Simulation summary

freestanding (110)-oriented HfO₂ thin film 8 cation layers thick, cut from the ferroelectric orthorhombic Pca2_1 phase, polar axis c, with 4 H2O taken up on each face per 36 Å² cell / r2SCAN on r2SCAN+rVV10 geometries (remark: not checked against measurements; some molecules are loosely bound and turn easily; sensitive to the arrangement of H) / magnitude of the difference between its faces' vacuum levels: 0.00 eV
unsupported (010) nanosheet comprising 6 cationic layers of m-ZrO₂ (P21/c), with 2 × (O replaced by NH) on each face per 27 Å² cell / LDA on r2SCAN+rVV10 geometries (remark: not checked against measurements; sensitive to the arrangement of H) / magnitude of the difference between its faces' vacuum levels: 0.00 eV